First-principles data

At the DFT-PBEsol level, neutral interstitial C (C_i) in Fe3CoB4 (space group Amm2) (24-atom cell) shows a mean density of states in a window of roughly ±0.4 eV centred on EF of 0.636 states/eV per atom, a spin polarization near EF of -20.21 %, a total magnetization of the cell of 4.598 μB and a maximum local spin moment of 0.810 μB.

According to PBEsol+D3(BJ), RbCdHg3As3 (space group Pmm2) has a mean density of states in a window of roughly ±0.4 eV centred on EF of 0.375 states/eV per atom.

According to DFT-r2SCAN, N substituting for C (N_C) (next to 3 Ti and 3 V) in Ti3VAl2C2 (space group P3m1) (12.5% N) has a mean density of states in a window of roughly ±0.4 eV centred on EF of 0.432 states/eV per atom.

At the GFN1-xTB (tight binding) level, Al substituting for Si (next to 4 C) in SiC (space group Pmma) (1 in 16) shows a mean density of states in a window of roughly ±0.4 eV centred on EF of 0.083 states/eV per atom.